Calculated properties

tetragonal Ca2AsH (#123), neutral H vacancy, supercell of 32 atoms
functional: DFT (PBEsol)
net spin moment of the cell: 1 μB
largest spin moment on one atom: 0.030 μB

Ni3InBi (P-6m2), Cd substituting for In, 1 in 6
functional: DFT (PBE)
substitution energy: 0.57 eV

monoclinic Sn2SiGeO8 (#6)
functional: DFT (PBE)
density: 6.040 g/cm³
mean distance to the nearest neighbour: 1.917 Å
lattice constant a: 4.555 Å
lattice constant b: 3.039 Å
lattice constant c: 9.257 Å
β of the conventional cell: 90.52 °

monoclinic Na2TaNbO6 (#5)
functional: DFT-LDA
computed band gap: 3.82 eV

rock-salt CaSe (Fm-3m), (001) surface, 11.9 Å film
functional: SevenNet-l3i5 (machine-learned potential)
surface energy: 0.35 J/m2

TlCl (Fm-3m)
functional: DFT (PBEsol)
remark: doubtful: it includes the strain energy of another functional's geometry
energy of formation: -0.94 eV/atom
measured: TlCl (Pm-3m): formation enthalpy = -204.9 kJ/mol (298 K)

In2TeS, 2D slab
functional: HSE06 hybrid DFT
computed band gap: 2.07 eV

hexagonal WSeTe (#186), 2D slab, 3L
functional: DFT (PBE)
remark: doubtful
ionization energy: 5.28 eV

Sn2Pt2S7Se (Cm)
functional: PET-OMat-S+D3(BJ) (machine-learned potential)
bulk modulus: 38 GPa

monoclinic Ni3Al4 (#12)
functional: DFT (PBE)
density of states within about 0.2 eV of the Fermi level: 0.496 states/eV per atom

3C-Ag, (110) face, 17.6 Å slab
functional: DFT-LDA
work function: 4.60 eV
measured: work function = 4.5 eV (single crystal, (110) face)

trigonal MoSeTe (#164), 2D slab, 4L
functional: DFT-LDA
electron affinity: 4.75 eV

monoclinic ZnP2O6 (#15), (001) face, 7.1 Å slab
functional: PW91
electron affinity: 4.56 eV

rhombohedral In2PAs (#166)
functional: r2SCAN+D3(BJ)
density of states within about 0.4 eV of the Fermi level: 0.454 states/eV per atom

SnGeF4 (C2221)
functional: DFT (PBEsol)
hole mass (harmonic mean over directions): 1.742 m_e
energy of mixing from SnF2 and GeF2 in the P41212 structure: -1.109 meV/atom

tetragonal Al2NP (#115), (100) face, 5.3 Å slab
functional: DFT (PBE)
ionization energy: 4.64 eV

Mg3ZnO4 (C2/m), (010) surface, 7.5 Å film
functional: HSE06@PBE
ionization energy: 5.96 eV

monoclinic CuP2 (#14), neutral P-on-Cu antisite, phosphorus-rich, 24 atoms/cell
functional: r2SCAN meta-GGA
defect formation energy: 2.40 eV

monoclinic GeSi4 (#12), neutral Si vacancy (site 2 of 4), silicon-rich, 30 atoms/cell
functional: MACE-MPA-0 (machine-learned potential)
defect formation energy: 2.27 eV

orthorhombic Co2NiCu2 (#71)
functional: r2SCAN meta-GGA
density of states within about 0.2 eV of the Fermi level: 0.726 states/eV per atom
spin polarisation near the Fermi level: -56.55 %
largest spin moment on one atom: 1.829 μB

monoclinic W2MoGeSi5 (#8), (010) face, 6.8 Å slab
functional: DFT (PBE)
work function: 4.29 eV

YScInN3 (P2/m)
functional: DFT-LDA
remark: doubtful
mean electron mass: 0.45 m_e

hexagonal TaSi2, (0001) face, 8.8 Å slab
functional: DFT (PBE)
work function: 4.20 eV
measured: TaSi2 (P6222): work function = 4.71 eV (298 K)

rhombohedral perovskite LaAlO3
functional: DFT (PBEsol)
computed band gap: 3.96 eV
measured: band gap = 5.6 eV (perovskite)

rhombohedral Sn3SeS5 (#146), 2D slab, 1-layer slab
functional: DFT-LDA
computed band gap: 1.24 eV

monoclinic Fe2Co3 (#12), (001) face, 4.0 Å slab
functional: DFT (PBEsol)
density of states within about 0.2 eV of the Fermi level: 1.001 states/eV per atom
spin polarisation near the Fermi level: -60.79 %
largest spin moment on one atom: 2.720 μB

rhombohedral PtCoOSe (#160), (11-20) face, 6.3 Å slab
functional: DFT (PBE)
mean distance to the nearest neighbour: 1.997 Å
distance between the film's outermost nuclei: 5.211 Å
shortest distance between two atoms: 1.806 Å

monoclinic CdZnSb3I (#9)
functional: PET-MAD-S 1.6+D3(BJ) (machine-learned potential)
bulk modulus: 30 GPa

orthorhombic CdSeO3 (#62)
functional: HSE06@PBE
computed widest gap near the Fermi level: 4.591 eV
computed gap between filled and empty levels: 4.591 eV

fluorite-type Al2Cu, (110) face, 16.4 Å slab
functional: r2SCAN meta-GGA
computed band gap: 0.00 eV
measured: bulk Al2Cu (Al2Cu type, I4/mcm): band gap = 0 eV (a metal, no gap)

B1 SrSe, (110) face, 15.4 Å slab
functional: HSE06@PBE
computed band gap: 2.75 eV
measured: bulk SrSe (NaCl type, Fm-3m): band gap = 3.81 eV (single crystal, 2 K, indirect, X conduction band to Γ valence band)

Sn3S2Se4 (Cm), sheet, 1 layer
functional: PBE+D3(BJ)
remark: doubtful
ionization energy: 5.95 eV